compound	symmetry	case	functional	computed minimum vertical band gap [eV]
tetragonal Al1 As3 In2 (100) surface	I4̄m2, #119	8.4 Å film	HSEsol	1.715